Calculated properties

Crystal & Symmetry & System & Theory & Remark & Result \\
\hline
Ti4V5 intermetallic & I4/mmm, #139 & - & r2SCAN & doubtful: the cells may be in different spin or electronic states, so their differences needn't come from the stated change & density of states within about 0.2 eV of the Fermi level 1.837 states/eV per atom \\
titanium iridium germanide TiIr2Ge & Fm-3m, #225 & in the unit cell of FeIr2Ge & LDA (VWN) & - & density of states within about 0.2 eV of the Fermi level 1.621 states/eV per atom; mean Fermi velocity 2.079 10⁵ m/s \\
orthorhombic SrCuO2 & - & [001]–[100] shear strain: +1.12% & PBEsol & - & density of states within about 0.2 eV of the Fermi level 0.170 states/eV per atom; energy relative to the unstrained cell 0.195 meV/atom; shear stress 0.388 GPa \\
Ag8Ga & I4/mmm & - & r2SCAN+rVV10 & - & density of states within about 0.2 eV of the Fermi level 0.284 states/eV per atom \\
Cu2AuIn intermetallic & P4/mmm, #123 & - & AM05 & - & density of states within about 0.2 eV of the Fermi level 0.283 states/eV per atom; mean Fermi velocity 11.28 10⁵ m/s \\
antiperovskite La3InN & - & (001)-plane biaxial strain: +4.5%, cell clamped out of plane & AM05 & - & density of states within about 0.2 eV of the Fermi level 0.541 states/eV per atom; energy relative to the unstrained cell 52.68 meV/atom; mean in-plane stress, positive in tension 6.241 GPa \\
CaPdSn6 intermetallic & P4/mmm, #123 & - & rMGGAC & - & density of states within about 0.2 eV of the Fermi level 0.536 states/eV per atom \\
Ga4SbBi3 & P-43m & - & r2SCAN & - & density of states within about 0.2 eV of the Fermi level 0.040 states/eV per atom \\
TaMo2 & Fd-3m & - & r2SCAN & - & density of states within about 0.2 eV of the Fermi level 0.939 states/eV per atom; shear modulus (Hill average) 58.33 GPa; Young's modulus (Hill average) 162.2 GPa; elastic constant C11 299.4 GPa; elastic constant C12 219.2 GPa; elastic constant C44 75.01 GPa \\
Bi3S4 & R-3m & +0.8% biaxial strain in the (0001) plane & LDA & - & density of states within about 0.2 eV of the Fermi level 0.364 states/eV per atom; energy relative to the unstrained cell 0.653 meV/atom; mean in-plane stress, positive in tension 0.729 GPa \\
rubidium osmium selenide Rb3OsSe4 & I4/mmm, #139 & - & PBEsol+SOC & - & density of states within about 0.2 eV of the Fermi level 0.673 states/eV per atom; largest spin moment on one atom 0.490 μB; largest orbital moment on one atom, in size 0.013 μB \\
scandium lead germanide Sc2Pb3Ge & Pm, #6 & - & rev-vdW-DF2 & - & density of states within about 0.2 eV of the Fermi level 0.548 states/eV per atom \\
Fe2Co intermetallic & P-3m1, #164 & (0001)-plane biaxial strain: +2.4%, cell clamped out of plane & HSE12s & - & density of states within about 0.2 eV of the Fermi level 0.367 states/eV per atom; spin polarisation near the Fermi level -45.11 %; largest spin moment on one atom 3.224 μB \\
NbMo7 & P4/mmm & at 10 GPa & LDA & - & density of states within about 0.2 eV of the Fermi level 0.541 states/eV per atom \\
nickel germanide NiGe & P213, #198 & - & PBEsol & - & density of states within about 0.2 eV of the Fermi level 0.410 states/eV per atom \\
zinc lead selenide Zn2PbSe4 & I-42m, #121 & in the unit cell of Zn2SnSe4 & LDA & - & density of states within about 0.2 eV of the Fermi level 0.094 states/eV per atom \\
VNi2Al intermetallic & P4/mmm, #123 & ε_biax = +2% in the (001) plane & PBEsol & - & density of states within about 0.2 eV of the Fermi level 0.949 states/eV per atom; mean Fermi velocity 3.256 10⁵ m/s; energy relative to the unstrained cell 3.801 meV/atom; mean in-plane stress, positive in tension 2.820 GPa \\
manganese germanide Mn2Ge & P63/mmc, #194 & -3% axial strain in the [0001] direction & LDA & - & density of states within about 0.2 eV of the Fermi level 1.185 states/eV per atom; spin polarisation near the Fermi level 8.20 %; largest spin moment on one atom 1.661 μB \\
zirconium tungsten vanadium silicide ZrW2VSi4 & C2/m, #12 & - & MVS & - & density of states within about 0.2 eV of the Fermi level 0.553 states/eV per atom \\
tungsten fluoride WF4 & I4/mmm, #139 & - & r2SCAN & - & density of states within about 0.2 eV of the Fermi level 0.858 states/eV per atom \\
TaWIr6 intermetallic & P-6m2, #187 & ε_biax = +1% in the (0001) plane & r2SCAN & - & density of states within about 0.2 eV of the Fermi level 0.438 states/eV per atom; energy relative to the unstrained cell 6.272 meV/atom; mean in-plane stress, positive in tension 6.989 GPa \\
Mn2Fe5Pd intermetallic & Imm2, #44 & - & r2SCAN & not the ground state & density of states within about 0.2 eV of the Fermi level 0.796 states/eV per atom; spin polarisation near the Fermi level -38.32 %; largest spin moment on one atom 2.963 μB \\
Cu & R-3m, #166 & - & AM05 & - & density of states within about 0.2 eV of the Fermi level 0.297 states/eV per atom; mean Fermi velocity 10.37 10⁵ m/s \\
Pd3Cu3Au2 & Cmmm & -1% biaxial strain in the (001) plane & MVS & - & density of states within about 0.2 eV of the Fermi level 0.357 states/eV per atom \\